Simulation summary

Within r2SCAN, Fe2Si3 (P-3m1) is found to have an average partial charge on iron by Bader partitioning of -0.63 e and an average partial charge on silicon by Bader partitioning of 0.42 e.

tetragonal La1 Mn1 Mo1 Si2 (I-4m2, no. 119) was studied in r2SCAN, where its average partial charge on lanthanum by Bader partitioning equals 1.47 e, its average partial charge on molybdenum by Bader partitioning equals 0.10 e, its average partial charge on manganese by Bader partitioning equals 0.36 e and its average partial charge on silicon by Bader partitioning equals -0.96 e.

Within r²SCAN+rVV10, orthorhombic Ag1 Bi1 Cs2 (Cmcm, no. 63) is found to have an average partial charge on cesium by Bader partitioning of 0.68 e, an average partial charge on silver by Bader partitioning of -0.35 e and an average partial charge on bismuth by Bader partitioning of -1.01 e.

Within r²SCAN+rVV10, monoclinic C18H7F5 (C2/c, no. 15) is found to have an average partial charge on carbon by Bader partitioning of 0.16 e, an average partial charge on hydrogen by Bader partitioning of 0.07 e and an average partial charge on fluorine by Bader partitioning of -0.67 e.

rhombohedral La1 Mo1 N3 (R3c, no. 161) was studied in r2SCAN, where its average partial charge on lanthanum by Bader partitioning equals 2.01 e, its average partial charge on molybdenum by Bader partitioning equals 2.30 e and its average partial charge on nitrogen by Bader partitioning equals -1.44 e.

tetragonal Ag1 Pd9 Y2 (P4/mmm, no. 123) was studied in r2SCAN, where its average partial charge on yttrium by Bader partitioning equals 1.74 e, its average partial charge on palladium by Bader partitioning equals -0.40 e and its average partial charge on silver by Bader partitioning equals 0.16 e.

monoclinic V3 W2 (C2/m, no. 12) was studied in r2SCAN, where its average partial charge on vanadium by Bader partitioning equals 0.60 e and its average partial charge on tungsten by Bader partitioning equals -0.90 e.

tetragonal Te4 Ti5 (I4/m, no. 87) was studied in r2SCAN, where its average partial charge on titanium by Bader partitioning equals 0.98 e and its average partial charge on tellurium by Bader partitioning equals -1.22 e.

Within r²SCAN+rVV10, tetragonal Bi2 Cs1 Ga2 (I4/mmm, no. 139) is found to have an average partial charge on cesium by Bader partitioning of 0.73 e, an average partial charge on gallium by Bader partitioning of 0.17 e and an average partial charge on bismuth by Bader partitioning of -0.54 e.

monoclinic K3 Na1 O6 Th2 (C2/c, no. 15) was studied in r2SCAN, where its average partial charge on potassium by Bader partitioning equals 0.82 e, its average partial charge on sodium by Bader partitioning equals 0.87 e, its average partial charge on thorium by Bader partitioning equals 2.63 e and its average partial charge on oxygen by Bader partitioning equals -1.43 e.

Within r2SCAN, orthorhombic Co5 Ta1 Ti6 (Immm, no. 71) is found to have an average partial charge on titanium by Bader partitioning of 1.22 e, an average partial charge on tantalum by Bader partitioning of -0.84 e and an average partial charge on cobalt by Bader partitioning of -1.30 e.

Within r2SCAN, monoclinic Ga1 O1 Sc3 (C2/m, no. 12) is found to have an average partial charge on scandium by Bader partitioning of 1.30 e, an average partial charge on gallium by Bader partitioning of -2.16 e and an average partial charge on oxygen by Bader partitioning of -1.52 e.

La2PdCu4Ga3 (P-4m2) was studied in r2SCAN, where its average partial charge on lanthanum by Bader partitioning equals 1.56 e, its average partial charge on palladium by Bader partitioning equals -0.71 e, its average partial charge on copper by Bader partitioning equals -0.42 e and its average partial charge on gallium by Bader partitioning equals -0.24 e.

Within r2SCAN, Sc2ZrTiO (P4/mmm) is found to have an average partial charge on scandium by Bader partitioning of 1.15 e, an average partial charge on zirconium by Bader partitioning of 0.13 e, an average partial charge on titanium by Bader partitioning of -0.87 e and an average partial charge on oxygen by Bader partitioning of -1.56 e.

Within r2SCAN, Sc3Se3S (I4132) is found to have an average partial charge on scandium by Bader partitioning of 1.74 e, an average partial charge on selenium by Bader partitioning of -1.23 e and an average partial charge on sulfur by Bader partitioning of -1.52 e.

Within r2SCAN, orthorhombic Cu1 Lu1 Pb1 Se3 (Cmcm, no. 63) is found to have an average partial charge on lead by Bader partitioning of 1.07 e, an average partial charge on lutetium by Bader partitioning of 1.90 e, an average partial charge on copper by Bader partitioning of 0.30 e and an average partial charge on selenium by Bader partitioning of -1.09 e.

Within r2SCAN, monoclinic B2 Fe5 Si1 Zr2 (Pm, no. 6) is found to have an average partial charge on zirconium by Bader partitioning of 1.54 e, an average partial charge on iron by Bader partitioning of -0.21 e, an average partial charge on silicon by Bader partitioning of -0.31 e and an average partial charge on boron by Bader partitioning of -0.87 e.

Within r²SCAN+U+rVV10, rhombohedral Cl12 Fr4 Mn1 Sb2 (R-3m, no. 166) is found to have an average partial charge on francium by Bader partitioning of 0.89 e, an average partial charge on manganese by Bader partitioning of 1.46 e, an average partial charge on antimony by Bader partitioning of 1.68 e and an average partial charge on chlorine by Bader partitioning of -0.70 e.

Within r2SCAN, cubic Ag1 La1 Pt1 Y1 (F-43m, no. 216) is found to have an average partial charge on lanthanum by Bader partitioning of 1.42 e, an average partial charge on yttrium by Bader partitioning of 1.67 e, an average partial charge on platinum by Bader partitioning of -2.00 e and an average partial charge on silver by Bader partitioning of -1.10 e.

orthorhombic Ba1 Br1 Co1 O2 (Cmcm, no. 63) was studied in r²SCAN+U, where its average partial charge on barium by Bader partitioning equals 1.62 e, its average partial charge on cobalt by Bader partitioning equals 1.46 e, its average partial charge on oxygen by Bader partitioning equals -1.14 e and its average partial charge on bromine by Bader partitioning equals -0.80 e.

Within r²SCAN+rVV10, C4H6CuO6 (P21/c) is found to have an average partial charge on copper by Bader partitioning of 1.28 e, an average partial charge on hydrogen by Bader partitioning of 0.28 e, an average partial charge on carbon by Bader partitioning of 1.08 e and an average partial charge on oxygen by Bader partitioning of -1.22 e.

Within r2SCAN, Ca5Pd3 (I4/mcm) is found to have an average partial charge on calcium by Bader partitioning of 1.25 e and an average partial charge on palladium by Bader partitioning of -2.07 e.

tetragonal Cu2 Ga1 Mn1 S4 (I-42m, no. 121) was studied in r2SCAN, where its average partial charge on copper by Bader partitioning equals 0.60 e, its average partial charge on manganese by Bader partitioning equals 1.23 e, its average partial charge on gallium by Bader partitioning equals 1.30 e and its average partial charge on sulfur by Bader partitioning equals -0.93 e.

Within r2SCAN, tetragonal Mn1 Nb1 Rh1 Ti1 (P4mm, no. 99) is found to have an average partial charge on titanium by Bader partitioning of 1.20 e, an average partial charge on niobium by Bader partitioning of 0.66 e, an average partial charge on manganese by Bader partitioning of -0.56 e and an average partial charge on rhodium by Bader partitioning of -1.30 e.

monoclinic Hf1 Ir1 Li4 O6 (C2, no. 5) was studied in r2SCAN, where its average partial charge on lithium by Bader partitioning equals 0.90 e, its average partial charge on hafnium by Bader partitioning equals 2.62 e, its average partial charge on iridium by Bader partitioning equals 1.61 e and its average partial charge on oxygen by Bader partitioning equals -1.31 e.

triclinic C24H30Dy2O18P6 (P-1, no. 2) was studied in r²SCAN+rVV10, where its average partial charge on dysprosium by Bader partitioning equals 2.34 e, its average partial charge on hydrogen by Bader partitioning equals 0.18 e, its average partial charge on carbon by Bader partitioning equals -0.20 e, its average partial charge on phosphorus by Bader partitioning equals 3.66 e and its average partial charge on oxygen by Bader partitioning equals -1.52 e.

Within r2SCAN, Ti2RuPt5 (Pbam) is found to have an average partial charge on titanium by Bader partitioning of 1.65 e, an average partial charge on ruthenium by Bader partitioning of -0.12 e and an average partial charge on platinum by Bader partitioning of -0.64 e.

Within r2SCAN, trigonal As4 Mo1 Ti3 (P-3m1, no. 164) is found to have an average partial charge on titanium by Bader partitioning of 1.43 e, an average partial charge on molybdenum by Bader partitioning of 0.83 e and an average partial charge on arsenic by Bader partitioning of -1.28 e.

trigonal Cu3 Hf4 Ir2 (P-3m1, no. 164) was studied in r2SCAN, where its average partial charge on hafnium by Bader partitioning equals 1.57 e, its average partial charge on iridium by Bader partitioning equals -2.27 e and its average partial charge on copper by Bader partitioning equals -0.58 e.

Within r²SCAN+rVV10, orthorhombic C9H3Cl3O3 (P212121, no. 19) is found to have an average partial charge on carbon by Bader partitioning of 0.42 e, an average partial charge on hydrogen by Bader partitioning of 0.14 e, an average partial charge on oxygen by Bader partitioning of -1.16 e and an average partial charge on chlorine by Bader partitioning of -0.22 e.

Within r²SCAN+rVV10, C7H6O4N3S2Cl (P1) is found to have an average partial charge on carbon by Bader partitioning of 0.23 e, an average partial charge on hydrogen by Bader partitioning of 0.32 e, an average partial charge on oxygen by Bader partitioning of -1.39 e, an average partial charge on nitrogen by Bader partitioning of -1.44 e, an average partial charge on sulfur by Bader partitioning of 3.23 e and an average partial charge on chlorine by Bader partitioning of -0.18 e.

Within r2SCAN, ScZr2Bi (Cmcm) is found to have an average partial charge on scandium by Bader partitioning of 1.39 e, an average partial charge on zirconium by Bader partitioning of 0.24 e and an average partial charge on bismuth by Bader partitioning of -1.87 e.